First-principles data

## a-InGaZnO4 at a low density of 4.75 g/cm³, O vacancy (charge +1; the missing O was bonded to 1 In, 1 Ga and 1 Zn; nearest metals Zn at 1.9 Å, In at 2.1 Å, Ga at 2.1 Å, Ga at 3.1 Å and Zn at 3.7 Å)
LAK on r2SCAN geometries results
remark: not checked against measurements; a learned potential made the glass; this form is never the stable one in HSE06
square root of the second central moment of the full EPR spectrum due to In, Ga and H hyperfine interactions: 487.0 mT
standard deviation of the complete electron paramagnetic resonance line shape from hyperfine coupling to all indium, gallium and hydrogen nuclei but the single largest contributor: 5.7 mT
spin PR (fraction of the ~170-atom supercell): 0.033